Calculated properties

tetragonal Ca4SnO5 (No. 87); r2SCAN+rVV10; volume 14.2 Å³ per atom
cubic NiAlGe (No. 216); DFT (r2SCAN); bulk modulus B 137 GPa
rhombohedral Rh3Cu2Al5 (No. 166); DFT (r2SCAN); total magnetic moment per atom 0.00 μB per atom
rhombohedral Li2Ca2Cu3Zn12 (No. 166), spin-orbit: if heavy; phonons alone in r2SCAN, at 300 K; resistivity due to electron-phonon scattering at room temperature 15.72 μΩ cm; electron λ_mfp (300 K, r2SCAN, any SOC correction applied) 9.4 nm